Within SevenNet-l3i5 (machine-learned potential), InAuCu2Sn8 in I4/mmm is found to have a G<sub>VRH</sub> of 5.88 GPa, a Hill-averaged Young's modulus of 17.01 GPa, a C<sub>11</sub> of 74.94 GPa, a C<sub>12</sub> of 49.32 GPa, a C<sub>13</sub> of 44.99 GPa and a C<sub>33</sub> of 61.86 GPa.
Sn2PbSiO8 in C2/m was studied in PET-MAD-S 1.6 (machine-learned potential), where its G<sub>VRH</sub> equals 100.3 GPa, its Hill-averaged Young's modulus equals 256.9 GPa, its Poisson's ratio (Voigt–Reuss–Hill average) equals 0.281, its speed of sound (longitudinal, polycrystalline) equals 6.692 km s⁻¹, its polycrystalline transverse sound velocity equals 3.693 km s⁻¹ and its Debye temperature from elastic constants equals 545.9 K.
Within SevenNet-0 (machine-learned potential), TaAuAl in P-62m is found to have a G<sub>VRH</sub> of 17.28 GPa, a Hill-averaged Young's modulus of 49.84 GPa, a C<sub>11</sub> of 176.4 GPa, a C<sub>12</sub> of 155.5 GPa, a C<sub>13</sub> of 131.7 GPa and a C<sub>33</sub> of 142.8 GPa.
Sc<sub>2</sub>InGa<sub>3</sub>N<sub>6</sub> in Pm was studied in GGA-PBEsol, where its G<sub>VRH</sub> equals 114.9 GPa, its Hill-averaged Young's modulus equals 291.2 GPa, its Poisson's ratio (Voigt–Reuss–Hill average) equals 0.268, its speed of sound (longitudinal, polycrystalline) equals 7.438 km s⁻¹, its polycrystalline transverse sound velocity equals 4.190 km s⁻¹ and its Debye temperature from elastic constants equals 633.2 K.
ZrNbAlC in P-6m2 was studied in SevenNet-0 (machine-learned potential), where its G<sub>VRH</sub> equals 49.41 GPa, its Hill-averaged Young's modulus equals 132.6 GPa, its E − E(P63mc) equals -6.84 meV per atom, its Poisson's ratio (Voigt–Reuss–Hill average) equals 0.342, its speed of sound (longitudinal, polycrystalline) equals 5.981 km s⁻¹ and its polycrystalline transverse sound velocity equals 2.931 km s⁻¹.
MgZn<sub>6</sub>Se<sub>6</sub>Te in R3m was studied in PET-OMat-S+D3(BJ) (machine-learned potential), where its G<sub>VRH</sub> equals 22.91 GPa, its Hill-averaged Young's modulus equals 60.59 GPa, its C<sub>11</sub> equals 93.21 GPa, its C<sub>12</sub> equals 39.60 GPa, its C<sub>13</sub> equals 34.85 GPa and its C<sub>33</sub> equals 107.8 GPa.
CdHg<sub>6</sub>Se<sub>7</sub> in R3m was studied in PET-MAD-S 1.6 (machine-learned potential), where its G<sub>VRH</sub> equals 12.79 GPa, its Hill-averaged Young's modulus equals 35.14 GPa, its C<sub>11</sub> equals 68.79 GPa, its C<sub>12</sub> equals 37.85 GPa, its C<sub>13</sub> equals 33.08 GPa and its C<sub>33</sub> equals 72.43 GPa.
HfTi2Pt9 in P-3m1 was studied in MACE-MPA-0 (machine-learned potential), where its G<sub>VRH</sub> equals 107.7 GPa, its Hill-averaged Young's modulus equals 282.4 GPa, its maximum zone-centre phonon frequency ω<sub>max</sub> of the modelled cell equals 221.4 1/cm, its ΔH<sub>mix</sub> relative to TiPt<sub>3</sub> (Pm-3m) and HfPt<sub>3</sub> (Pm-3m) equals 10.77 meV per atom, its Poisson's ratio (Voigt–Reuss–Hill average) equals 0.311 and its speed of sound (longitudinal, polycrystalline) equals 4.679 km s⁻¹.
Within SevenNet-0 (machine-learned potential), Ca<sub>2</sub>PtAuP<sub>2</sub> in P-6m2 is found to have a G<sub>VRH</sub> of 16.06 GPa, a Hill-averaged Young's modulus of 44.96 GPa, a C<sub>11</sub> of 135.4 GPa, a C<sub>12</sub> of 110.6 GPa, a C<sub>13</sub> of 46.52 GPa and a C<sub>33</sub> of 72.83 GPa.
Within HISS, Fr<sub>2</sub>CsRbPt<sub>2</sub>H<sub>4</sub> in Amm2 is found to have a G<sub>VRH</sub> of 5.39 GPa, a Hill-averaged Young's modulus of 14.36 GPa, a maximum zone-centre phonon frequency ω<sub>max</sub> of the modelled cell of 1992 1/cm, a ΔH<sub>mix</sub> relative to Fr<sub>3</sub>CsPt<sub>2</sub>H<sub>4</sub> (Amm2) and CsRb<sub>3</sub>Pt<sub>2</sub>H<sub>4</sub> (Amm2) of 4.486 meV per atom, a Poisson's ratio (Voigt–Reuss–Hill average) of 0.333 and a speed of sound (longitudinal, polycrystalline) of 1.805 km s⁻¹.
Within PET-OMat-S (machine-learned potential), LaRh2P2 in I4/mmm is found to have a G<sub>VRH</sub> of 20.69 GPa, a Hill-averaged Young's modulus of 58.00 GPa, a C<sub>11</sub> of 215.4 GPa, a C<sub>12</sub> of 91.44 GPa, a C<sub>13</sub> of 73.55 GPa and a C<sub>33</sub> of 88.68 GPa.
Within MACE-MPA-0 (machine-learned potential), TaRuNi4 in F-43m is found to have a G<sub>VRH</sub> of 115.1 GPa, a Hill-averaged Young's modulus of 302.6 GPa, a C<sub>11</sub> of 414.2 GPa, a C<sub>12</sub> of 202.1 GPa, a C<sub>44</sub> of 121.5 GPa and a Poisson's ratio (Voigt–Reuss–Hill average) of 0.315.